DFT results

crystal & symmetry & case & method & result \\
\hline
Nb6AlSb & Pm-3 & - & SCAN & density of states within about 0.2 eV of the Fermi level 1.321 states/eV per atom \\
monoclinic Ta3W2C5 & C2/m, No. 12 & -1.5% biaxial strain in the (001) plane & PBEsol & density of states within about 0.2 eV of the Fermi level 0.366 states/eV per atom; energy relative to the unstrained cell 11.73 meV/atom; mean in-plane stress, positive in tension -11.37 GPa \\